Simulation summary

Within DFT (LDA), α-iron is found to have a near-Fermi-level density of states (DOS, window half-width ≈ 0.2 eV) of 0.949 states/eV per atom, a ⟨vF⟩ of 4.291 10⁵ m/s, a spin polarisation of the electronic states near the Fermi level of 39.49 %, a GH of 117.4 GPa, an E_VRH of 306.2 GPa and an elastic tensor component C11 of 368.7 GPa. Measurements on Fe (Im-3m) find a shear modulus of 81.6 GPa (bcc), a Young's modulus of 207 GPa (annealed) and a C11 of 230 GPa (bcc).

GeSiN2O in Cm, no. 8 (ε_biax = -2.4% in the (100) plane) was studied in DFT-PBE, where its out-of-plane strain normal to (100) equals 1.160 %.

Within r2SCAN+rVV10, Al3InGaN5 in R3m, no. 160 is found to have an atomic volume of 9 Å³ per atom.

Cu6GaGe in Pmm2, no. 25 was studied in PBEsol+D3(BJ) (remark: doubtful: it includes the strain energy of another functional's geometry), where its formation enthalpy equals -0.1 eV atom⁻¹.

scandium tantalate in Cmc2_1, no. 36 was studied in SevenNet-l3i5 (machine-learned potential) (remark: without LO-TO splitting), where its highest Γ-point phonon frequency equals 957 cm⁻¹.

Zr3Mo2Si3 in P6_3/mcm, no. 193 (keeping the Zr3Ti2Si3 lattice) was studied in revTPSS, where its calculated energy band gap equals 0.0 eV.

Within DFT-PBE, CsO3Br in R3m, no. 160 is found to have an electron effective mass of 1.04 m0.

Fe5Co2MnPtNi in Pm was studied in DFT-r2SCAN, where its magnetization M equals 2.2 μB per atom.

Mo6PtAl in Pm-3 (+1% uniaxial strain along [001]) was studied in SevenNet-0 (machine-learned potential), where its strain energy per atom equals 1.781 meV per atom and its uniaxial tensile stress (negative in compression) equals 3.640 GPa.

TaWAl6 in P4/mmm, no. 123 was studied in PET-MAD-S 1.6 (machine-learned potential), where its elastic tensor component C44 equals 96.00 GPa, its νH equals 0.231, its longitudinal sound speed in the polycrystalline material equals 5.976 km s⁻¹, its transverse sound velocity vt of the polycrystalline aggregate equals 3.534 km s⁻¹ and its Debye temperature from elastic constants equals 470.5 K.

V2MoS6 in P4_2/mnm, no. 136 was studied in DFT-PBEsol, where its atomic volume equals 17 Å³ per atom.

Within DFT-r2SCAN, sodium disilicate in Ccc2, no. 37 (ε_biax = +1% in the (001) plane) is found to have an electron effective mass of 0.52 m0.

KNaBr3 in R-3c, no. 167 was studied in DFT-PBE, where its near-Fermi-level density of states (DOS, window half-width ≈ 0.2 eV) equals 1.257 states/eV per atom.

Within DFT-PBEsol, ScPb2PSe6 in Fm-3m is found to have a calculated energy band gap of 0.0 eV.

Within DFT-r2SCAN, Cs2PdC2 in P-3m1 is found to have an elastic tensor component C33 of 205.7 GPa, an elastic tensor component C44 of 4.16 GPa and a νH of 0.328.

Within DFT-PBEsol, marcasite-type ruthenium diantimonide in Pnnm, no. 58 (ε_biax = -0.75% in the (100) plane) (remark: without LO-TO splitting) is found to have a highest Γ-point phonon frequency of 252 cm⁻¹.

Within r2SCAN0, ZrHfSiO6 in P2, no. 3 (+4.5% [010] uniaxial strain) is found to have a calculated direct band gap of 7.238 eV.

Within DFT (LDA), Nb2S3Se in P-6m2, no. 187 (15% unlike-species pairs, P-6m2 ordering) (remark: doubtful) is found to have a near-Fermi-level density of states (DOS, window half-width ≈ 0.4 eV) of 0.702 states/eV per atom.

Within CHGNet 0.3.0 (machine-learned potential), body-centered cubic tantalum (+2% biaxial (001) strain at constant perpendicular cell length) is found to have a strain energy per atom of 17.67 meV per atom and an average in-plane normal stress (+ tensile, − compressive) of 7.582 GPa.

A sheet of WMoS4 (on the lattice of WMoSe4) was studied in DFT-PBE, where its ionisation energy equals 5.6 eV.

Within r2SCAN+rVV10, PbHfCSn in R3m is found to have a calculated energy band gap of 0.0 eV.

Within DFT (LDA), mercury telluride in F-43m, no. 216 is found to have a formation enthalpy of -0.1 eV atom⁻¹. In the lab, it shows a formation enthalpy of -33.9 kJ/mol (298 K).

Within PET-OMat-S (machine-learned potential), AlB2-type yttrium diboride (+2.4% biaxial (0001) strain at constant perpendicular cell length) (remark: without LO-TO splitting) is found to have a highest Γ-point phonon frequency of 552 cm⁻¹.

Al3NAs2 in I-4m2, no. 119 was studied in DFT-r2SCAN, where its GH equals 55.85 GPa, its E_VRH equals 141.4 GPa, its elastic tensor component C11 equals 195.1 GPa, its elastic tensor component C12 equals 50.43 GPa and its elastic tensor component C13 equals 74.35 GPa.